r²SCAN+D3(BJ) run on SnSiP2 (space group Cm) finished: highest Γ-point phonon frequency of the simulation cell = 475.9 cm^-1, enthalpy of mixing ΔH_mix from the R3m end members SiP and SnP = 30.45 meV per atom